Formula & Space group & System & Method & Remark & Result \\
\hline
Zn on In's site in free-standing monolayer InSe & - & - & rev-vdW-DF2 & such values missed their lab check & transition level ε(+1/0) measured from the VBM 0.18 eV; transition level ε(+1/0) measured down from the CBM 1.29 eV; (+1/0) charge transition level relative to the vacuum level -5.98 eV; transition level ε(0/-1) measured from the VBM 0.76 eV; transition level ε(0/-1) measured down from the CBM 0.71 eV; (0/-1) charge transition level relative to the vacuum level -5.40 eV \\
amorphous Si$_3$N$_4$ surface with 4.3 NH$_2$ nm⁻² and 4.3 NH nm⁻² & - & reaction N-H* + Ru(dmpd)2 → N-Ru(dmpd)* + Hdmpd (Ru(dmpd)2 = bis(2,4-dimethylpentadienyl)ruthenium), 1.16 nm² supercell, gas pressure 10 Pa & transition-state theory on r2SCAN+rVV10 & this method missed its lab check on sticking probabilities; its edge-sharing tetrahedra may be unusually reactive; one patch of a glass that a learned potential made; the slab has a lower form & log10 of the net rate per site in s⁻¹ at 150 °C, ignoring competing reactions -9.2; log10 of the net rate per site in s⁻¹ at 250 °C, ignoring competing reactions -6.3; log10 of the net rate per site in s⁻¹ at 350 °C, ignoring competing reactions -4.6; log10 of the net rate per site in s⁻¹ at 450 °C, ignoring competing reactions -4.0 \\
amorphous In-Ga-Zn oxide (In:Ga:Zn = 1:3:2) & - & O atom (bonded to 1 In, 1 Ga and 1 Zn; 3.31 Å from the defect) at an O vacancy (charge 0; the missing O was bonded to 3 In and 1 Ga; nearest metals Ga at 1.7 Å, In at 2.2 Å, In at 2.5 Å, In at 2.6 Å and Zn at 3.1 Å) & LAK on r2SCAN geometries & such values missed their lab check; a learned potential made the glass & electric quadrupole coupling constant C_Q of the O-17 nucleus 5.33 MHz \\
amorphous In-Ga mixed oxide with a molar In-to-Ga ratio of 1:5 & - & In atom (bonded to 5 O; 3.48 Å from the defect) at an O vacancy (charge 0; the missing O was bonded to 1 In and 3 Ga; nearest metals Ga at 1.3 Å, In at 2.2 Å, Ga at 2.4 Å, Ga at 3.0 Å and In at 3.5 Å) & HSE06 on r2SCAN geometries & such values missed their lab check, which had only other elements; a learned potential made the glass & C_Q (e²qQ/h) of ¹¹⁵In -204 MHz \\
Ga$_2$O$_3$ (amorphous) & - & O atom (bonded to 3 Ga; 3.39 Å from the defect) at interstitial H (charge +1; as a hydroxyl; nearest metals Ga at 2.4 Å, Ga at 2.5 Å, Ga at 2.6 Å, Ga at 2.7 Å and Ga at 3.2 Å) & r2SCAN meta-GGA & not checked against measurements; a learned potential made the glass; without the cell's charged background, about 0.2 eV higher per unit of positive charge; with the core hole its sign may differ & O 1s XPS binding energy shift (initial-state approximation) referenced to the mean of all O sites in the defect-free film 0.61 eV; ΔE$_B$(O 1s, initial state) with respect to the same site in the defect-free cell 0.04 eV \\
Cu$_3$SbSe$_4$ & I$\bar{4}$2m & structure optimized with r2SCAN & PBEsol + Boltzmann transport with a constant mean free path & not checked against measurements & transverse orbital magnetoresistance Δρ/ρ at Bλ = 100 T nm (averaged over three axes) 2.2 %; transverse orbital magnetoresistance Δρ/ρ at Bλ = 1000 T nm (averaged over three axes) 63 %; ordinary (orbital) longitudinal magnetoresistance averaged over three axes at a field–mean-free-path product of 100 T nm 2.1 %; ordinary (orbital) longitudinal magnetoresistance averaged over three axes at a field–mean-free-path product of 1000 T nm 36 % \\
surface decomposition of SiH$_2$I* to SiH$_2$* + I* on the Si termination of NiSi$_2$(111) & - & - & optB88-vdW//rev-vdW-DF2 & not checked against measurements & ΔE$_r$ (each adsorbed species calculated separately) -0.07 eV \\
the reaction Ru(EtCp)2(g) + 4 chd(g) → Ru(s) + 19/3 C6H6(g) + 6 H2(g) & - & chd: 1,3-cyclohexadiene & optB88-vdW//rev-vdW-DF2 & this method missed its lab check, putting depositions too far uphill & reaction energy (electronic) -0.36 eV; ΔG at 200 °C with each gas at 1 bar -5.84 eV; ΔG at 300 °C with each gas at 1 bar -6.72 eV; ΔG at 400 °C with each gas at 1 bar -7.62 eV \\